First-principles data

[r2SCAN meta-GGA] FeCoRh4 (P4/mmm): DOS at the Fermi level = 1.13 per eV per atom
[r2SCAN meta-GGA] Tm2ReC2 (Pnma): DOS at the Fermi level = 0.35 per eV per atom